Compound, System, Theory, Remark, Result
"Ti-segregated Ru(0001)/TaN(0001) coincidence interface, with TaN in the WC prototype and N-terminated", "Γ = 1/1.01 atoms/nm², 16:13 interface supercell, twisted by 13.9°, TaN lattice strained 2.2% and 2.2%", RPBE, "the same calculation in r2SCAN missed its lab check; an idealized interface, with no sites tried inside the TaN; the fracture surfaces are metastable", "free-surface minus interface segregation energy per solute atom (Rice-Wang, negative = embrittling), with the solute on the Ru fracture surface 1.61 eV"
P at the coincidence interface of Ru(0001) with N-terminated wurtzite AlN(000-1), "one solute atom per 0.76 nm², matched at 4:3 surface cells, rotated by 30°, AlN strained by 0.5% and 0.5%", RPBE, "the same calculation in r2SCAN missed its lab check; an idealized interface, with no sites tried inside the AlN", "free-surface minus interface segregation energy per solute atom (Rice-Wang, negative = embrittling), with the solute on the Ru fracture surface -0.76 eV"
P replacing Ru at the coincidence heterointerface of RuAl(110) and the N-terminated (111) face of TiN, "Γ = 1/1.64 atoms/nm², 13:21 interface supercell, twisted by 11.3°, TiN lattice strained 1.7% and -1.2%", RPBE, "the same calculation in r2SCAN missed its lab check; an idealized interface, with no sites tried inside the TiN", "effect of solute on work of separation, per solute atom, Rice-Wang (positive = cohesion-enhancing, negative = embrittling), TiN-side fracture surface carrying the solute -0.82 eV"
Ge at the Σ3 (110) twist grain boundary in bcc Mo, one solute atom per 0.84 nm², DFT (r2SCAN), only its sign was checked against measurements, "Rice-Wang strengthening energy per solute atom (positive = strengthening, negative = embrittling), solute in its most stable site on either fracture surface -1.44 eV; change in work of separation per area, solute in the most favourable surface site on either side of the fracture -0.27 J/m^2"
Ta substituting for Co at the coincidence interface of Si-terminated CoSi2(111) with β-Si3N4(0001), "one solute atom per 0.49 nm², matched at 4:1 surface cells, rotated by 0°, Si3N4 strained by -1.2% and -1.2%", DFT (PBEsol), "the same calculation in r2SCAN missed its lab check; an idealized interface, with no sites tried inside the Si3N4; depends on the coverage, as the cell is narrow; the fracture surfaces are metastable", "effect of solute on work of separation, per solute atom, Rice-Wang (positive = cohesion-enhancing, negative = embrittling), CoSi2-side fracture surface carrying the solute -0.22 eV"
C in place of Si at the CoSi(001) (B20) / TiN(111) (N-terminated) coincidence interface, "Γ = 1/1.15 atoms/nm², 6:15 interface supercell, twisted by 0°, TiN lattice strained 1.5% and -2.4%", RPBE, "the same calculation in r2SCAN missed its lab check; an idealized interface, with no sites tried inside the TiN; the host has moments that may be an artifact; the interface was relaxed in a higher electronic state", "effect of solute on work of separation, per solute atom, Rice-Wang (positive = cohesion-enhancing, negative = embrittling), TiN-side fracture surface carrying the solute 0.59 eV"
Ge at the coincidence interface of Rh(111) with O-terminated α-quartz SiO2(0001), "one solute atom per 0.81 nm², matched at 13:4 surface cells, rotated by 13.9°, SiO2 strained by -1.5% and -1.5%", DFT (PBEsol), "the same calculation in r2SCAN missed its lab check; an idealized interface, with no sites tried inside the SiO2; may depend strongly on the coverage; the fracture surfaces are metastable; the bare oxygen-rich face may have a lower form", "free-surface minus interface segregation energy per solute atom (Rice-Wang, negative = embrittling), with the solute on the Rh fracture surface -1.29 eV"
interstitial B at the coincidence interface of tetragonal MoSi2(110) with Ti(0001), "1 solute per 0.71 nm², 4:9 surface unit cell match, twist angle 0.1°, Ti strain 2.8% and 2.5%", RPBE, "the same calculation in r2SCAN missed its lab check; an idealized interface, with no sites tried inside the Ti; a lower, rearranged form isn't counted; the conductor would break within itself first", "free-surface minus interface segregation energy per solute atom (Rice-Wang, negative = embrittling), with the solute on the Ti fracture surface -0.23 eV"